DFT results

Within DFT-PBE, the (001) surface of α-Sr2VO4 (space group I4/mmm) (12.8 Å film) is found to have a work function of 1.9 eV. The (110) surface of rock-salt ScBi (space group Fm-3m) (10.5 Å film) was studied in revPBE, where its work function equals 3.7 eV. Within DFT (LDA), the orthorhombic BaFe2S3(110) surface (space group Cmcm, no. 63) (6.6 Å thin film) (remark: doubtful) is found to have a work function of 3.4 eV. The (11-20) surface of LuScPCl (space group R3m) (3.8 Å film) was studied in DFT-PBEsol, where its work function equals 3.1 eV. A freestanding sheet of orthorhombic TaMoS4 (space group Pmmn, no. 59) (2 ML) was studied in r²SCAN+rVV10, where its work function equals 6.1 eV. A freestanding sheet of TaS2 was studied in DFT-PBEsol, where its work function equals 6.0 eV. A sheet of NbS2 (space group P63/mmc) (4 layers) was studied in LDA+SOC, where its work function equals 6.4 eV. the orthorhombic Ru3Pt(100) surface (space group Imm2, no. 44) (5.4 Å thin film) was studied in DFT (LDA), where its work function equals 4.9 eV. the orthorhombic PtSi(010) surface (3.6 Å thin film) was studied in optB88-vdW, where its work function equals 5.2 eV. Experiment gives PtSi (Pnma) a work function of 5.4 eV (300 K). the tetragonal LaPd2Sb2(100) surface (space group P4/nmm, no. 129) (4.6 Å thin film) was studied in DFT-r2SCAN, where its work function equals 4.3 eV. Within DFT-PBE, the (11-20) surface of Co3ZnSi5 (space group P3m1) (7.6 Å film) is found to have a work function of 4.6 eV. the tetragonal Pd4Se(001) surface (space group P-42_1c, no. 114) (11.3 Å thin film) was studied in DFT-PBE, where its work function equals 4.7 eV.